Formula, Symmetry, Method, Volume per atom [A^3/atom]
InAl3P4, P-4m2, PET-OMAD-S (machine-learned potential), 21.6